Computed values

r²SCAN on PBEsol geometries run on Ti₂₄W₃₆N₄₀ as a non-crystalline solid, melt-and-quench method (remark: its elements have begun to separate, so it may depend on the cell's size; a learned potential made the glass) finished: density of states at the Fermi level = 0.41 states/(eV atom)
PBEsol on rescaled r²SCAN geometries run on Ni₂Si (Pnma, orthorhombic), freestanding 1.75 nm (001) film, 30 atomic layers, Ni termination top and bottom, bulk-truncated d12(Ni–Si) = 0.64 Å finished: density of states at the Fermi level = 0.495 states/(eV atom)
RPBE on rescaled r²SCAN geometries run on Al₃Hf (I4/mmm, tetragonal), freestanding 1.41 nm (112) film, D0₂₂ structure, 6 atomic layers finished: density of states at the Fermi level = 0.443 states/(eV atom)
RPBE on rescaled r²SCAN geometries run on MoP (P-6m2, hexagonal), freestanding NW (wire axis ∥ [2-1-10], D = 1.91 nm), 64 atoms per unit cell, composition Mo₃₂P₃₂ finished: density of states at the Fermi level = 0.693 states/(eV atom)
LDA on PBEsol geometries run on Al3Sc (Pm-3m), randomly placed Si atoms on Al sites, 5.8 per 100 lattice sites, or 8% of the Al sites finished: density of states at the Fermi level = 0.36 states/(eV atom)
DFT (PBEsol) run on Ir (Fm-3m, cubic), random distribution of In on the Ir sublattice, concentration of 2.9 per 100 host sites finished: density of states at the Fermi level = 0.89 states/(eV atom)
DFT (PBEsol) run on NiAl (Pm-3m, cubic), random distribution of Ag on the Al sublattice, Al-site fraction 24%, overall site fraction 11.8/100 finished: density of states at the Fermi level = 0.49 states/(eV atom)
r2SCAN meta-GGA run on ScAl (Pm-3m, cubic), freestanding 1.91 nm (110) film, 8-layer slab finished: density of states at the Fermi level = 0.493 states/(eV atom)
PBEsol on rescaled r²SCAN geometries run on TiAl (P4/mmm, tetragonal), freestanding NW (wire axis ∥ [110], D = 1.14 nm), indices of the four-atom cell, 18 atoms per repeat, Al₉Ti₉ finished: density of states at the Fermi level = 0.972 states/(eV atom)
DFT (PBEsol) run on TiSi2 (Fddd), randomly placed Mg atoms on Ti sites, 6.2 per 100 lattice sites, or 19% of the Ti sites finished: density of states at the Fermi level = 0.39 states/(eV atom)
LDA on PBEsol geometries run on amorphous Ru48W12N40, melt-quenched (remark: a learned potential made the glass) finished: density of states at the Fermi level = 0.61 states/(eV atom)
PBEsol on rescaled r²SCAN geometries run on Mo₃Al (Pm-3n, cubic), freestanding 0.61 nm (110) film, 7 atomic layers, Mo termination top and bottom, bulk-truncated d12(Mo–Al) = 0.87 Å (remark: functionals differ widely on its moments) finished: density of states at the Fermi level = 1.33 states/(eV atom)
PBEsol + non-self-consistent spin-orbit coupling on rescaled r²SCAN geometries run on RhSi (Pnma, orthorhombic), freestanding 1.91 nm (001) film, 24 atomic layers, Si termination top and bottom, bulk-truncated d12(Si–Rh) = 0.93 Å finished: density of states at the Fermi level = 0.293 states/(eV atom)
PBEsol on rescaled r²SCAN geometries run on Al3Zr (I4/mmm), free-standing 0.44 nm thick (101) film, D023 structure, 9 atomic layers, both faces Al-terminated and cut 0.49 Å above the next Al layer (remark: the relaxation wasn't fully converged; functionals differ widely on its moments) finished: density of states at the Fermi level = 1.06 states/(eV atom)
PBEsol + non-self-consistent spin-orbit coupling on rescaled r²SCAN geometries run on Mo3Si (Pm-3n), free-standing 0.64 nm diameter [110] nanowire, 15 atoms per repeat, as Mo11Si4 (remark: functionals differ widely on its moments; its moments gain little, and may vanish with more k-points) finished: density of states at the Fermi level = 0.990 states/(eV atom)
r²SCAN on PBEsol geometries run on Ta₄₅Si₃₀C₂₅ as a non-crystalline solid, melt-and-quench method (remark: some light atoms bonded to each other; a learned potential made the glass) finished: density of states at the Fermi level = 0.35 states/(eV atom)
r²SCAN on PBEsol geometries run on Ti₃₆Si₂₄O₄₀ as a non-crystalline solid, melt-and-quench method (remark: its elements have begun to separate, so it may depend on the cell's size; a learned potential made the glass) finished: density of states at the Fermi level = 0.42 states/(eV atom)
RPBE on rescaled r²SCAN geometries run on Ni₂Al₃ (P-3m1, trigonal), freestanding 1 nm (11-20) film, 5-layer slab finished: density of states at the Fermi level = 0.417 states/(eV atom)
RPBE on rescaled r²SCAN geometries run on PtSi (Pnma, orthorhombic), freestanding NW (wire axis ∥ [010], D = 1.35 nm), 34 atoms per unit cell, composition Pt₁₇Si₁₇ finished: density of states at the Fermi level = 0.489 states/(eV atom)
r2SCAN meta-GGA run on TiN (Fm-3m, cubic), freestanding 5.08 nm (100) film, 24-layer slab finished: density of states at the Fermi level = 0.404 states/(eV atom)
RPBE on rescaled r²SCAN geometries run on Ta₂Si (I4/mcm, tetragonal), freestanding NW (wire axis ∥ [001], D = 0.64 nm), 10 atoms per unit cell, composition Ta₆Si₄ (remark: functionals differ widely on its moments) finished: density of states at the Fermi level (broadened, with the Fermi level inside its gap) = 0.0558 states/(eV atom)
LDA on PBEsol geometries run on Cu (Fm-3m, cubic), random distribution of S on the Cu sublattice, concentration of 2.9 per 100 host sites finished: density of states at the Fermi level = 0.29 states/(eV atom)
r²SCAN on PBEsol geometries run on Ti₃₆Si₂₄C₄₀ as a non-crystalline solid, melt-and-quench method (remark: some light atoms bonded to each other; not fully relaxed; a learned potential made the glass) finished: density of states at the Fermi level = 0.36 states/(eV atom)
PBEsol + non-self-consistent spin-orbit coupling on rescaled r²SCAN geometries run on TaP (I41md), free-standing 0.57 nm thick (001) film, 4 atomic layers, unlike faces with the top one Ta-terminated, with 9 N atoms/nm² adsorbed in an ordered layer on the top face finished: density of states at the Fermi level (per atom of the conductor) = 0.939 states/(eV atom)
RPBE on rescaled r²SCAN geometries run on TaAs (I4₁md, tetragonal), freestanding 2.93 nm (001) film, thickness: 20 atomic layers, surfaces: nonequivalent, top termination: Ta finished: density of states at the Fermi level = 0.277 states/(eV atom)
PBEsol + non-self-consistent spin-orbit coupling on rescaled r²SCAN geometries run on TaN (Fm-3m, cubic), freestanding NW (wire axis ∥ [100], D = 0.61 nm), 12 atoms per unit cell, composition Ta₆N₆ (remark: partly reconstructed from the ideal cut) finished: density of states at the Fermi level = 0.502 states/(eV atom)
r²SCAN on PBEsol geometries run on Ti₆₀W₁₅N₂₅ as a non-crystalline solid, melt-and-quench method (remark: a learned potential made the glass) finished: density of states at the Fermi level = 0.71 states/(eV atom)
r²SCAN on PBEsol geometries run on W (Im-3m, cubic), random distribution of Pt on the W sublattice, concentration of 3.0 per 100 host sites finished: density of states at the Fermi level = 0.48 states/(eV atom)
r²SCAN on PBEsol geometries run on CoSi₂ (Fm-3m, cubic), random distribution of Zn on the Co sublattice, Co-site fraction 17%, overall site fraction 5.8/100 finished: density of states at the Fermi level = 0.18 states/(eV atom)
r²SCAN on PBEsol geometries run on Ti₆₀Al₁₅O₂₅ as a non-crystalline solid, melt-and-quench method (remark: a learned potential made the glass) finished: density of states at the Fermi level = 0.69 states/(eV atom)
PBEsol + non-self-consistent spin-orbit coupling on rescaled r²SCAN geometries run on Os₂Al₃ (I4/mmm, tetragonal), freestanding NW (wire axis ∥ [100], D = 1.5 nm), 40 atoms per unit cell, composition Al₂₄Os₁₆ (remark: functionals differ widely on its moments; its moments gain little, and may vanish with more k-points) finished: density of states at the Fermi level = 0.460 states/(eV atom)
r²SCAN on PBEsol geometries run on Mo₄₅Si₃₀N₂₅ as a non-crystalline solid, melt-and-quench method (remark: a learned potential made the glass) finished: density of states at the Fermi level = 0.44 states/(eV atom)